DFT results

Rh$_4$Ru$_5$ in I4/mmm, no. 139 by PET-OMat-S (machine-learned potential) (remark: without LO-TO splitting) → highest Γ-point phonon frequency 240 1/cm
PbLaZnNbO$_6$ in R3, no. 146 by MACE-MPA-0 (machine-learned potential) → G$_{Hill}$ 34.06 GPa, Young's modulus (Voigt–Reuss–Hill average) 91.13 GPa, Poisson's ratio (Hill) 0.338, longitudinal sound velocity v$_l$ (polycrystalline) 4.375 km/s, transverse elastic wave velocity in the polycrystal 2.166 km/s, elastic-constant Debye temperature T$_D$ 302.3 K
Hf2Nb7C6 in P1 by OFR2 → DOS near E$_F$ (about ±0.4 eV) 0.330 states/eV per atom
MnFeCo3Ni3 in P4mm, +1.2% biaxial strain in the (001) plane by MEAM (force field) → strain energy per atom 2.457 meV per atom, average in-plane stress (tensile positive) 2.865 GPa
NpCuAsO in P4/nmm, no. 129 by r²SCAN → DOS near E$_F$ (about ±0.2 eV) 0.865 states/eV per atom, spin polarization near the Fermi level 84.97 %, largest atomic spin magnetic moment 3.371 Bohr magnetons
In$_3$Ga$_3$P$_2$As$_4$ in P3m1, no. 156 by HSE06 → calculated minimum direct energy gap 0.780 eV
Rb2MgCl2Br2 in I4/mmm by r²SCAN+SOC → calculated electronic band gap 5.14 eV
Co3PtGe4 in C2/m by BEEF-vdW → calculated electronic band gap 0.00 eV
VFeGaC in P$\bar{3}$m1, no. 164 by MACE-MPA-0 (machine-learned potential) → G$_{Hill}$ 72.92 GPa, Young's modulus (Voigt–Reuss–Hill average) 191.2 GPa, elastic constant C$_{11}$ 296.3 GPa, elastic constant C$_{12}$ 125.0 GPa, elastic constant C$_{13}$ 124.4 GPa, elastic constant C$_{33}$ 202.5 GPa
FeTeMoO$_6$ in P2$_1$2$_1$2, no. 18 by r²SCAN+rVV10 (remark: not the ground state) → volume per atom 13.0 A^3/atom
ordered Mg$_{0.2}$Hg$_{0.4}$Zn$_{0.4}$Te in R3m, no. 160, ordered R3m structure with 36% unlike-atom pairs by HSE06 → calculated electronic band gap 1.03 eV
Ba2BiSbO6 in Cm by PBEsol → calculated minimum direct energy gap 0.825 eV